Compound, Space group, Functional, Result
BaCu₂Ge, P6₃/mmc, PBEsol, volume per atom 21.4 Å^3/atom
SrPdP, P6₃/mmc, MACE-MPA-0 (machine-learned potential), enthalpy of formation -1.01 eV atom⁻¹